Calculated properties

compound, space group, method, remark, result
ordered In0.8Ga0.2N, P21, r²SCAN, -, shear modulus 64 GPa; Young's modulus (Y) 169 GPa
AlN(10-10)/cubic GeTe(100) junction, -, r2SCAN+rVV10 with HSE06 band edges, -, valence band offset ΔE_v (positive if lower in GeTe) -3.14 eV; conduction band offset ΔE_c (positive if lower in GeTe) 2.23 eV
β-Al0.25In0.25Ga1.5O3/β-Al0.5In0.25Ga1.25O3 heterojunction (substrate: β-Al0.25In0.25Ga1.5O3(010)), -, a dielectric-dependent hybrid with spin–orbit coupling, -, conduction band offset ΔE_c (positive if lower in β-Al0.25In0.25Ga1.5O3) 0.232 eV; calculated energy gap of β-Al0.25In0.25Ga1.5O3 4.94 eV; calculated energy gap of β-Al0.5In0.25Ga1.25O3 5.11 eV
Ge/Si0.25Ge0.6875Sn0.0625 heterojunction (substrate: Si0.5Ge0.5(001)), -, HSE06 with spin–orbit coupling, -, conduction band offset ΔE_c (positive if lower in Ge) -0.140 eV; valence band offset ΔE_v (positive if lower in Si0.25Ge0.6875Sn0.0625) 0.0896 eV; calculated energy gap of Ge 0.681 eV; calculated energy gap of Si0.25Ge0.6875Sn0.0625 0.631 eV
Fe(110)/TiO2-ended SrTiO3(001), -, r2SCAN+rVV10, this method failed a lab check: a work of adhesion's change between two substrates, W_sep 1.91 J/m2; work of adhesion W_ad (at most 2γ_metal) 1.91 J/m2; wetting angle 109 deg
film of CdCl2(0001) on HgCdTe2(001) [zincblende (100)], -, r2SCAN+rVV10, -, W_sep 0.185 J/m2; minimum interfacial distance 3.38 Å; interface dipole (ID) -0.121 eV
film of Li2Te(111) on PbBr2(001), -, r2SCAN+rVV10, -, W_sep 0.439 J/m2; minimum interfacial distance 2.48 Å; interface dipole (ID) -0.269 eV
O5SiZn2, Imm2, r²SCAN, -, shear modulus 32 GPa; Young's modulus (Y) 87 GPa
InO6TeTl, P321, "an optimally tuned hybrid (PBE-based, with a spin-orbit correction)", -, calculated band gap indirectness (E_dir − E_g) from the optimally tuned hybrid 0.00 eV
LaOBr(001)/AgAlO2(10-10) junction, -, r2SCAN+rVV10 with HSE06 band edges, -, valence band offset ΔE_v (positive if lower in AgAlO2) -1.26 eV; conduction band offset ΔE_c (positive if lower in AgAlO2) 0.884 eV
"Fm-3m LiCl(100) on R-3m KPrO2(10-14), fit 2", -, r2SCAN+rVV10, -, W_sep 0.430 J/m2; minimum interfacial distance 1.81 Å; interface dipole (ID) 0.960 eV
4H-SiC with an amorphous La0.8Sc0.2O1.5 overlayer, -, r²SCAN, a learned potential made the glass, volumetric mass density of the gate dielectric 5.68 g/cm^3; gate dielectric optical permittivity ε_opt 4.17